DFT results

Au-Al-Ga compound AuAlGa (space group F-43m), (1 1 0) surface, film 6.4 angstroms in thickness; PBEsol+D3(BJ); E_vac − EF: 4.59 eV
ordered PbSe₀.₅Te₀.₅ (space group P4mm); r2SCAN; lattice parameter a: 4.502 Å; c lattice constant: 6.455 Å; calculated density: 7.882 g cm⁻³; mean nearest-neighbour (NN) spacing: 3.030 Å; shortest interatomic distance: 2.918 Å
Zr₂HCl (space group P-4m2); PBE; lattice parameter a: 3.212 Å; c lattice constant: 6.641 Å
ordered Mg₀.₅Zn₀.₅F₂ (space group Cmmm), neutral Mg vacancy, 24-site supercell, all Δμ = 0 relative to the elemental phases; PET-OMat-S (machine-learned potential); E_f: 11.65 eV
HfO2 (space group P42/nmc), Ta substituting for Hf, under +0.5% of biaxial strain in the (001) plane, 1 in 8; PBEsol; total magnetization of the cell: 1 μB; largest local spin magnetic moment μ_spin: 0.658 μB
ordered Ge₀.₀₆₂₅Si₀.₉₃₇₅ (space group P3m1); PBE; calculated largest Eg near the Fermi energy: 0.403 eV; calculated ε(lowest unoccupied) − ε(highest occupied): 0.403 eV
thorium oxyselenide (ThOSe) (space group P4/nmm), neutral O vacancy, 24-site supercell, all Δμ = 0 relative to the elemental phases; LDA (remark: doubtful: it includes the strain energy of another functional's geometry); E_f: 6.70 eV
Zn2Hg2S3Se (space group Pmm2), neutral Se vacancy, 32-atom cell, from the pure elements; PET-OMAD-S+D3(BJ) (machine-learned potential); E_f: 1.67 eV
ordered Hf₀.₅Ti₀.₅Si (space group P2₁/m), (0 1 0) surface, film 7.4 angstroms in thickness; PBEsol; E_vac − EF: 3.83 eV
GaAl₄P₃As₂ (space group R3m); PBEsol; average volume per atom: 21.4 Å3/atom
CaF2, (111) film, about 13 Å thick, with Br for the outermost F; r2SCAN; electron affinity (EA): 3.19 eV
WMoSe3Te (space group P3m1), neutral Se-on-Te antisite, 24-atom cell, from the pure elements; PBE+D3(BJ); E_f: -0.75 eV